crystal & space group & system & theory & remark & work function φ [eV] \\
\hline
monoclinic In$_3$Au$_6$Sb$_2$ (001) surface & P2$_1$/c & 9.8 Å thick film & hybrid DFT (HSE06) & doubtful: the cells may differ in a second way, such as a distortion that only some of them made, so their differences needn't come from the stated change & 4.5 \\
monoclinic Ag$_7$Au$_4$Sb (100) surface & C2/m & 13.0 Å thick film & DFT (PBEsol) & - & 4.5 \\
MnP-type platinum monogermanide (110) surface & Pnma & 7.8 Å thick film & r2SCAN+SOC & - & 4.8 \\
monoclinic WTa$_5$C$_6$ (100) surface & C2/m & 14.1 Å thick film & hybrid DFT (HSE06) & - & 4.1 \\